When HfO8TiV2 (space group Pm) is calculated with DFT-PBE, the mean interatomic distance between titanium and its 5 nearest neighbouring atoms is 1.910 Å and the mean interatomic distance between hafnium and its 5 nearest neighbouring atoms is 2.013 Å. We ran DFT (r2SCAN) on GeO8Ti2Zr (space group Pm) and found that its mean interatomic distance between titanium and its 5 nearest neighbouring atoms is 1.904 Å. When O4TiV (space group P21/m) is calculated with DFT-PBE, the mean interatomic distance between titanium and its 5 nearest neighbouring atoms is 1.913 Å. We ran DFT-PBE on BaO6PbSnTi (space group Pm) and found that its mean interatomic distance between titanium and its 5 nearest neighbouring atoms is 1.971 Å and its mean interatomic distance between tin and its 5 nearest neighbouring atoms is 2.070 Å. We ran DFT-PBE on titania-B and found that its mean interatomic distance between titanium and its 5 nearest neighbouring atoms is 1.939 Å.